orthorhombic Al3EuSrO7 (Cmm2, orthorhombic) by r2SCAN → Eu local moment 5.97 Bohr magnetons